Computed values

[HSE06 on r²SCAN+rVV10 geometries] a free-standing (110) film of 6 cation layers cut from tetragonal (P42/nmc) Hf0.5Zr0.5O2, indexed on a 3.6 × 3.6 × 5.2 Å cell, Hf and Zr in alternate planes, with 1 NH3 taken up on each face per 26 Å² cell (remark: not checked against measurements; the bare film is only metastable; it may have no barrier to the lower form; only metastable): binding energy per adsorbed NH3 relative to the pristine film (negative for favorable binding) = -1.040 eV
[PBEsol on r²SCAN+rVV10 geometries] a free-standing (001) film of 6 cation layers cut from polar orthorhombic (Pca21) ZrO2, polar axis c, with 1 HCl taken up on each face per 27 Å² cell, faces named by its polarization as cut (remark: not checked against measurements; the film left that phase as it relaxed, and what it became depends on the search; rough, as the bare film leaves this phase): binding energy per adsorbed HCl relative to the pristine film (negative for favorable binding) = -1.902 eV
[one-shot HSE06 on r²SCAN+rVV10 orbitals and geometries] freestanding (101)-oriented nonpolar Pbcn HfO2 thin film with a thickness of 8 cation layers, hkl in the 4.9 × 5.7 × 5.2 Å cell setting, 2 H2O/41 Å² adsorbed on each face (remark: the same calculation in r2SCAN+rVV10 missed its lab check; the bare film is only metastable): binding energy per adsorbed H2O relative to the pristine film (negative for favorable binding) = -1.649 eV